revPBE+D3 gives chalcopyrite CuGaS2 (I-42d) a static relative permittivity of 10.4. In experiments on CuGaS2 (I-42d), the static permittivity is 7.6.
BLYP gives BaTm2ZnO5 (Pnma) a static relative permittivity of 24.1. Experimentally, BaTm2ZnO5 (Pnma) has a static permittivity of 16.1 (at 9.9 GHz).